{"compound": "monoclinic Hf₀.₅Zr₀.₅O₂, space group P21/c, doped with antimony (6.25% of cation sites) and containing 1.56% compensating oxygen vacancies", "system": "stress-free, one quasi-random Hf15Zr15Sb2O63 cell", "method": "r²SCAN+rVV10", "mean BEC of Sb [e]": 4.40, "mean BEC of Hf [e]": 5.19, "mean BEC of Zr [e]": 5.27, "mean BEC of O [e]": -2.63}
{"compound": "Ag–Hf pair (neutral atoms, isolated)", "system": "lowest electronic state found, head-on collision, by centre-of-mass energy", "method": "scalar-relativistic ωB97M-V", "remark": "not checked against measurements", "turning-point distance for a collision energy of 300 eV [Å]": 0.953, "turning-point distance for a collision energy of 1000 eV [Å]": 0.722, "turning-point distance for a collision energy of 3000 eV [Å]": 0.532}
{"compound": "atomic bromine on the bare W(110) surface", "system": "coverage 0.88 per nm²", "method": "r²SCAN+rVV10", "deformation energy of the surface [eV]": 0.09, "interaction energy of the deformed adsorbate and surface [eV]": -4.19, "adsorption energy contribution from nonlocal vdW correlation [eV]": -0.24, "adsorption-induced change in zero-point energy [eV]": 0.02, "highest-frequency harmonic mode of the adsorbate [cm⁻¹]": 195}
{"compound": "monolayer of MoS2, then modified (added O: 5.7 per nm²)", "system": "recoil ejection of MoO6S from the surface, kick along the outward normal to the group MoO6S as a whole, which has 1 Mo-O bond to the surface and whose Mo lies 2.66 Å below the highest atom, 1.40 nm² cell at 0 K", "method": "r²SCAN", "remark": "on a coarse k-mesh that may miss the band edges", "calculated pre-recoil slab bandgap [eV]": 0.79}
{"compound": "surface reaction Ta(CH₃)₃Cl₂* + AlH₃* ⟶ Ta(CH₃)₃Cl* + AlH₃Cl* on the Al-terminated Al₃Ta(110) slab", "method": "r²SCAN+rVV10//rev-vdW-DF2", "remark": "this method puts whole depositions too far uphill; an adsorbed state has a lower form, perhaps behind a barrier", "reaction energy at infinite separation of the adsorbed species [eV]": -1.82}
{"compound": "the gas-phase dissociation CH3CHF⁻ → CH3CF⁻ + H", "system": "parent molecule: 1-fluoroethyl radical", "method": "ωB97M-V//ωB97X-D3(BJ)", "remark": "not checked against measurements", "D(0 K) [eV]": 3.55}
{"compound": "H* + TiF₄* → HF* + TiF₃* on Si-terminated C54-structured TiSi₂(111)", "method": "optB88-vdW//rev-vdW-DF2", "remark": "this method puts whole depositions too far uphill", "reaction energy at infinite separation of the adsorbed species [eV]": 1.06}
{"compound": "Os2Al3", "space_group": "I4/mmm", "system": "r2SCAN structure", "method": "PBEsol + Boltzmann transport with a constant relaxation time", "remark": "the same calculation in r2SCAN missed its lab check on Hall coefficients for a constant mean free path; so anisotropic that a polycrystal's value can lie far from the mean", "295 K ordinary Hall coeff. (low field, B along a, − for electrons, + for holes) [×10⁻¹⁰ m³/C]": 2.68, "ordinary weak-field Hall coefficient at 295 K with the field along the c axis (negative for electron-like carriers) [×10⁻¹⁰ m³/C]": 4.57, "ordinary Hall effect (OHE) coefficient averaged over orientations at 295 K (weak field, negative for electrons) [×10⁻¹⁰ m³/C]": 3.31}
{"compound": "polar orthorhombic (Pca21) ZrO2 with Sc on 6.25% of the cation sites and compensating vacancies on 1.56% of the O sites", "system": "(001) film at -1% biaxial strain, one quasi-random Zr30Sc2O63 cell, single domain, axis 1 the long one and 3 along the polarization as counted from fluorite", "method": "r²SCAN+rVV10", "frozen-ion piezoelectric constant e33 [C/m²]": 0.64, "e33, ionic part [C/m²]": -1.75, "clamped-ion elastic stiffness constant c33 [GPa]": 429}
{"compound": "an isolated pair of neutral Cr and Tc atoms", "system": "lowest electronic state found, head-on collision, by centre-of-mass energy", "method": "scalar-relativistic CCSD(T)", "remark": "not checked against measurements", "turning-point distance for a collision energy of 30 eV [Å]": 1.202, "turning-point distance for a collision energy of 100 eV [Å]": 0.991, "turning-point distance for a collision energy of 300 eV [Å]": 0.795, "turning-point distance for a collision energy of 1000 eV [Å]": 0.593, "turning-point distance for a collision energy of 3000 eV [Å]": 0.4106}
{"compound": "Si₂N₂O", "space_group": "Cmc2₁, #36", "system": "oxygen-hydrogen pair (O_{N}–Hᵢ), charge +1, spin 1/2, about C1 symmetry, nucleus: O with 3 Si at 1.77 to 1.80 Å, part of the defect, 2.9 Å from the atom with the most spin", "method": "HSE", "remark": "this charge is never the stable one", "isotropic hyperfine parameter a for ¹⁷O [MHz]": -0.06, "¹⁷O axial hyperfine parameter b with A∥ = a + 2b [MHz]": -0.74, "¹⁷O NQCC [MHz]": 6.54, "electric field gradient asymmetry parameter": 0.06, "net unpaired spin inside the atomic Voronoi polyhedron [electrons]": 0.003, "local p-channel spin population (PAW-sphere projection) [electrons]": 0.002}
{"compound": "wurtzite GaN", "space_group": "P63mc", "system": "Mg on Ga's site next to a vacancy of N, charge +1, spin 1/2, about Cs symmetry, nucleus: N with 4 Ga at 1.90 to 1.97 Å, 1.9 Å from the atom with the most spin, mean of 2 alike", "method": "PBEsol on HSE06 geometries", "remark": "this charge is never the stable one", "isotropic ¹⁴N hfcc [MHz]": 5.31, "¹⁴N anisotropic hyperfine constant b (A∥ = a + 2b) [MHz]": 1.49, "¹⁴N NQCC [MHz]": 0.68, "net unpaired spin inside the atomic Voronoi polyhedron [electrons]": 0.030}
{"compound": "HfZrO₄", "space_group": "Pc, #7", "system": "nitrogen-vacancy pair (N_{O}–V_{O}), polar orthorhombic phase, Hf and Zr in alternate (001) planes, charge 0, spin 1/2, on the O site with 1 Hf and 2 Zr at a mean 2.11 Å and the O site with 2 Hf and 2 Zr at a mean 2.19 Å, about C1 symmetry, nucleus: O with 2 Zr at 2.06 to 2.13 Å and 1 Hf at 2.14 Å, 2.13 Å from the atom with the most spin", "method": "r²SCAN on HSE06 geometries", "remark": "in a test radical the isotropic part was over 25% off the all-electron value", "isotropic hyperfine parameter a for ¹⁷O [MHz]": -9.65, "¹⁷O axial hyperfine parameter b with A∥ = a + 2b [MHz]": -3.36}
{"compound": "CH₂CHC(O)CHCHCCH/Mo(110)", "method": "rev-vdW-DF2", "change in zero-point vibrational energy (ZPVE) upon adsorption [eV]": -0.05, "net adsorbate charge (Bader partitioning of the electron density) [e]": -2.58, "adsorbate-induced work function change, one adsorbate per 1.12 nm² [eV]": -0.61, "harmonic ν_max of the adsorbate [cm⁻¹]": 3082}
{"compound": "prereactive complex in the gas-phase abstraction reaction of PtCl₂(CO)₂ with CH₃ forming PtCl(CO)₂ and CH₃Cl", "system": "doublet", "method": "PBE0-D3(BJ)//ωB97X-D3(BJ)", "remark": "not checked against measurements; strong spin-orbit coupling is left out", "H − H(separated reactants) at 298 K [kJ/mol]": -18.3}
{"compound": "the gas-phase dissociative ionization e⁻ + Hdmae → dmae⁺ (rearranged) + H + 2 e⁻", "system": "parent molecule: 2-dimethylaminoethanol, dmae: 2-dimethylaminoethoxyl radical", "method": "PBE0-D3(BJ)//ωB97X-D3(BJ)", "0 K thermochemical limit for the reaction [eV]": 9.23}
{"compound": "Re-for-Mo substitution in a freestanding monolayer of MoSi₂N₄", "method": "rev-vdW-DF2", "remark": "a shallow level, mostly set by the cell's size; depends on the cell's size; such values missed their lab check", "(+1/0) CTL above the VBM [eV]": 1.32, "(+1/0) CTL below the CBM [eV]": 0.45, "vacuum-referenced (+1/0) charge transition level [eV]": -4.26}
{"compound": "amorphous SiO2 with 4.1 OH per nm²", "system": "reaction O-H* + TiBr4 → O-TiBr3* + HBr, 1.45 nm² cell", "method": "ωB97M-V//r²SCAN+rVV10", "remark": "r2SCAN+rVV10 missed its lab check on barriers; a higher saddle may lie on the way; a lower path may exist; one patch of a glass that a learned potential made; the adsorbed and transition states count from slightly different forms of the surface; the slab has a lower form", "activation energy from the adsorbed state [eV]": 0.58}
{"compound": "zinc blende Al0.83Sc0.17N with Lu on 2.08% of the cation sites", "system": "stress-free, one quasi-random Al39Sc8LuN48 cell", "method": "r²SCAN+rVV10", "ECN of N": 3.9, "mean bond distance of N to its bonded neighbours [Å]": 1.923}
{"compound": "the Al vacancy on La-terminated C15 Al2La(331)", "system": "ideal cut, lowest-energy termination", "method": "r²SCAN", "remark": "this method missed its lab check on pure metals' adatoms; uses lower magnetic states in which it wasn't relaxed; this ideal face wouldn't be stable in equilibrium", "migration energy barrier in the [1̄10] direction [eV]": 1.09, "Q∥ (E_f + Em) for diffusion parallel to [1̄10], stoichiometric crystal at 300 °C [eV]": 1.65, "migration barrier along [1̄10] relative to the lowest metastable state on the path [eV]": 0.80}
{"compound": "TiN", "space_group": "Fm3̄m, #225", "system": "argon interstitial (Arᵢ), another low site, Ar takes a site of N and pushes that atom out, Ar next to 4 N and 6 Ti, host N displaced off the lattice sites, 0.55 Å from the nearest ideal N site", "method": "PBEsol on rescaled r²SCAN geometries", "remark": "not checked against measurements; the small cell strains the interstitial, raising its energy", "relative energy (above r2SCAN's most stable site, which has Ar next to 6 N and 6 Ti, host N displaced off the lattice sites; without zero-point energy) [eV]": 0.24}
{"compound": "Si₂H₆* + Cl* → SiH₃SiH₂* + HCl* on the Si-terminated TiSi(210) surface (b < c < a)", "method": "RPBE//rev-vdW-DF2", "remark": "an adsorbate has partly split; the barrier may be too low, as DFT didn't follow the whole path; the barrier may be far too high, as the path may not begin at the reactant's lowest pose", "activation energy relative to the separately adsorbed reactants [eV]": 1.96}
{"compound": "gas-phase dissociation SiHMe(OEt)⁺ → SiH(OEt)⁺ + CH3", "method": "ωB97M-V//ωB97X-D3(BJ)", "remark": "not checked against measurements", "D(0 K) [eV]": 4.21}
{"compound": "a 4-atom Co cluster on bare monoclinic HfO2(-111)", "system": "lowest form found, unreacted with the surface", "method": "r²SCAN+rVV10", "remark": "this method missed its lab check; the reference is hcp Co, though this method puts fcc lower", "formation energy per atom relative to the bulk metal [eV]": 1.83}
{"compound": "hydroxylated monoclinic ZrO2(-111), with 4.5 bridging OH per nm²", "system": "surface Zr atom (bonded to 6 O, and to Cl of the adsorbate; 1.5 Å below the adsorbate-free surface's top heavy atom) beside reacted SiH2Cl2 (split into SiH2 (on O) and 2 × Cl (on Zr)), coverage 0.75 per nm²", "method": "HSE06 ΔSCF on r²SCAN+rVV10 geometries", "remark": "its lab check passed, but had no case like this; other products may be lower; less sure for a transition metal in a compound", "Zr 3d5/2 binding energy shift relative to the substrate peak [eV]": -0.22}
{"compound": "gaseous indium trichloride (InCl3)", "system": "Cl atom (bonded to In; one of 3 alike), isolated molecule", "method": "HSE06 ΔSCF on r²SCAN+rVV10 geometries", "remark": "its lab check passed, but lacked some of these elements", "Cl 2p3/2 binding energy (referenced to the vacuum level, calibrated to one measured line) [eV]": 205.93, "ΔBE(Cl 2p3/2) vs. Cl bonded to H in HCl(g) [eV]": -1.46}
{"compound": "Be–Ti pair (neutral atoms, isolated)", "system": "lowest electronic state found, relative to the separate atoms", "method": "scalar-relativistic LDA", "remark": "not checked against measurements", "interaction energy at a separation of 0.7 Å [eV]": 86.31, "interaction energy at a separation of 0.8 Å [eV]": 51.03, "interaction energy at a separation of 0.9 Å [eV]": 29.69, "interaction energy at a separation of 1 Å [eV]": 17.25, "interaction energy at a separation of 1.1 Å [eV]": 10.17, "interaction energy at a separation of 1.2 Å [eV]": 6.226}
{"compound": "a-InGaZnO (In:Ga:Zn = 2:1:3)", "system": "O atom (bonded to 2 In and 1 Ga; 1.95 Å from the defect) at interstitial H (charge +1; as a hydroxyl; nearest metals Zn at 2.5 Å, Zn at 2.5 Å, In at 2.7 Å, Zn at 2.7 Å and In at 3.0 Å)", "method": "r²SCAN", "remark": "not checked against measurements; a learned potential made the glass; without the cell's charged background, about 0.2 eV higher per unit of positive charge; with the core hole its sign may differ", "initial-state O 1s core-level binding energy shift relative to the O average in the defect-free film [eV]": 0.40, "O 1s binding energy shift in the initial-state approximation, relative to the same atom without the defect [eV]": -0.08}
{"compound": "the gas-phase dissociative electron attachment e⁻ + MoCl5(NH2) → MoCl4(NH2) + Cl⁻", "method": "ωB97M-V//ωB97X-D3(BJ)", "remark": "not checked against measurements; far from the other functionals", "0 K thermochemical limit for the reaction [eV]": -2.72}
{"compound": "surface reaction CNH₂_ads → NH₂_ads + C_ads at the Si-terminated (111) surface of CoSi₂", "method": "optB88-vdW//rev-vdW-DF2", "remark": "not checked against measurements; the surface itself rearranges", "reaction energy at infinite separation of the adsorbed species [eV]": 0.33}
{"compound": "O-vacancy defect near the Hf₀.₅Zr₀.₅O₂(100) (orthorhombic)/Al₂O₃ (amorphous) interface", "system": "0.0 Å into the amorphous Al2O3 from interface 1, total charge +1, reaction: H in the O vacancy → the vacancy + H on a nearby anion", "method": "r²SCAN + harmonic transition-state theory", "remark": "one path at one site in one model; only H's modes are counted; no tunnelling; not checked against measurements", "KIE (kH/kD) of the forward reaction at 125 °C": 1.9, "KIE (kH/kD) of the forward reaction at 400 °C": 1.6}
{"compound": "single Cu adatom at an A-type step on Cu(111) with Ag in every other edge site", "method": "r²SCAN+rVV10", "remark": "this method missed its lab check on metal adatoms; the added element's arrangement is assumed", "step-foot adsorption energy, E_ads = E(slab+atom) − E(slab) − E(atom) [eV]": -3.762}